Computed values

With r2SCAN+rVV10 with dielectric-dependent hybrid r2SCAN band edges, we obtain for the CdSnP2(110)/MgGeAs2(110) heterojunction (remark: not checked against measurements) a ΔEv (film relative to the substrate) of 0.04 eV and a ΔEc (film relative to the substrate) of -0.35 eV.